First-principles data

- Ta7NbPb (space group Imm2): r2SCAN meta-GGA (remark: doubtful: the cells may differ in a second way, such as a distortion that only some of them made, so their differences needn't come from the stated change) electronic density of states near the Fermi level (within about 0.4 eV) 0.815 states/eV per atom, mixing enthalpy with respect to I4/mmm Nb8Pb and I4/mmm Ta8Pb -2.553 meV per atom
- SrPdAuSi2 (space group No. 119), (100)-oriented surface, d_slab = 8.7 Å: GAM electronic density of states near the Fermi level (within about 0.2 eV) 0.556 states/eV per atom
- Sc5Co2Te (space group Fmmm), Bi substituting for Sc (4-fold site), 1 in 20: DFT (PBEsol) substitution energy -0.4 eV
- Ba3Os2RuRh3P6 (space group No. 22): r2SCAN+SOC electronic density of states near the Fermi level (within about 0.4 eV) 0.357 states/eV per atom, mixing enthalpy with respect to I-4m2 BaRuRhP2 and I-4m2 BaOsRhP2 -1.834 meV per atom